DFT results

tetragonal Th₄As₃PTe₄ in No. 121
functional: GGA-PBEsol
remark: doubtful: the cell and its end members may not have kept one structure
energy of mixing from ThAsTe and ThPTe in the P4/nmm structure: 3.640 meV/atom